Task: estimate the DFT-r2SCAN result for Sc3AsP2 in P-3m1.
Answer: mean atoms-in-molecules (AIM) basin volume for Sc 10.7 Å^3, mean atoms-in-molecules (AIM) basin volume for As 29.0 Å^3 and mean atoms-in-molecules (AIM) basin volume for P 27.5 Å^3

Task: estimate the r2SCAN+U result for Li2VO8P2 in P21/c.
Answer: mean atoms-in-molecules (AIM) basin volume for Li 3.5 Å^3, mean atoms-in-molecules (AIM) basin volume for V 7.3 Å^3, mean atoms-in-molecules (AIM) basin volume for P 2.8 Å^3 and mean atoms-in-molecules (AIM) basin volume for O 15.2 Å^3

Q: What does DFT-r2SCAN give for InPtBa in P213?
A: The mean atoms-in-molecules (AIM) basin volume for Ba is 30.3 Å^3, the mean atoms-in-molecules (AIM) basin volume for Pt is 34.6 Å^3 and the mean atoms-in-molecules (AIM) basin volume for In is 28.9 Å^3.

Task: estimate the DFT-r2SCAN result for Hf3RuAl3Ge2 in P-62m.
Answer: mean atoms-in-molecules (AIM) basin volume for Hf 15.1 Å^3, mean atoms-in-molecules (AIM) basin volume for Ru 31.2 Å^3, mean atoms-in-molecules (AIM) basin volume for Al 8.1 Å^3 and mean atoms-in-molecules (AIM) basin volume for Ge 25.7 Å^3

Task: estimate the r2SCAN+rVV10 result for α-AuSe.
Answer: mean atoms-in-molecules (AIM) basin volume for Au 23.5 Å^3 and mean atoms-in-molecules (AIM) basin volume for Se 23.5 Å^3

Task: estimate the DFT-r2SCAN result for ScNi12B6 in R-3m.
Answer: mean atoms-in-molecules (AIM) basin volume for Sc 11.7 Å^3, mean atoms-in-molecules (AIM) basin volume for Ni 10.5 Å^3 and mean atoms-in-molecules (AIM) basin volume for B 7.8 Å^3

Task: estimate the r2SCAN+U result for ZnMn2P2O8 in C2/c.
Answer: mean atoms-in-molecules (AIM) basin volume for Zn 9.9 Å^3, mean atoms-in-molecules (AIM) basin volume for Mn 10.9 Å^3, mean atoms-in-molecules (AIM) basin volume for P 2.8 Å^3 and mean atoms-in-molecules (AIM) basin volume for O 14.2 Å^3

Task: estimate the DFT-r2SCAN result for Zr12InSn3 in P4/mmm.
Answer: mean atoms-in-molecules (AIM) basin volume for Zr 19.7 Å^3, mean atoms-in-molecules (AIM) basin volume for In 28.7 Å^3 and mean atoms-in-molecules (AIM) basin volume for Sn 30.4 Å^3